Computed values

monoclinic Mg1 Sc1 Zn3 [P2₁/m, no. 11], neutral antisite Mg on the Zn sublattice (3-fold site), 40-atom supercell / HSE12 / density of states within about 0.4 eV of the Fermi level 0.344 states/eV per atom
cubic Rh7 Ti1 [Fm3̄m, no. 225], neutral antisite Rh on the Ti sublattice, 32-atom supercell, Ti-rich conditions / rSCAN (remark: doubtful: it includes the strain energy of another functional's geometry) / formation energy 3.34 eV
trigonal Al4 Cu2 Ni3 Pt1 [P3m1, no. 156], Ga replacing Al (next to 3 Al, 2 Ni and 3 Pt), on 1 of 16 sublattice sites / HSEsol / density of states within about 0.4 eV of the Fermi level 0.357 states/eV per atom
monoclinic Al5 Ga2 In1 Se4 Te4 [Pm, no. 6] / rev-vdW-DF2 / mean electron effective mass 0.12 electron masses
orthorhombic As1 Co1 Ti1 [Pnma, no. 62], (010) slab, d_slab = 7.3 Å / DFT-LDA / calculated band gap 0.00 eV
trigonal Ag2 Cu7 [P3̄1m, no. 162], (112̄0) slab, d_slab = 4.6 Å / GGA-PBEsol / work function 4.60 eV
rhombohedral Ba1 Cu4 P2 [R3̄m, no. 166] / AM05 / density of states within about 0.4 eV of the Fermi level 0.274 states/eV per atom
monoclinic As2 Cd1 [P2₁/c, no. 14], (100) slab, d_slab = 9.6 Å / GGA-PBEsol / electron affinity 3.72 eV
tetragonal In5 Mg1 Ni1 [P4/mmm, no. 123], Ag replacing Mg, on 1 of 4 sublattice sites / WC / density of states within about 0.4 eV of the Fermi level 0.439 states/eV per atom
Ga3AlAsSb3 [P1], neutral Ga vacancy (site 1 of 3), 32-atom cell, from the pure elements / PET-OMat-S (machine-learned potential) / formation energy 2.23 eV
hexagonal Al1 Au1 C2 V4 [P6̄m2, no. 187], (112̄0) slab, d_slab = 7.2 Å / EV93 / work function 3.55 eV
trigonal Ag1 Au1 Cu1 In1 [P3m1, no. 156], neutral Ag-site vacancy, 36-atom supercell / r²SCAN / density of states within about 0.4 eV of the Fermi level 0.281 states/eV per atom